Calculated properties

crystal, space group, case, method, remark, average strain perpendicular to the loading direction [%]
C40 CrSi2, -, +1% uniaxial deformation along [0001], r²SCAN, -, -0.213
tetragonal Ti4Mn3Pd, P4/mmm, +0.8% uniaxial deformation along [110], r²SCAN, doubtful, -0.187
hexagonal Ni3Sn, -, -1% uniaxial deformation along [0001], r²SCAN, -, 0.294
rhombohedral Pt2Cu3Ga2, R3m, +3% uniaxial deformation along [0001], r²SCAN, -, -0.941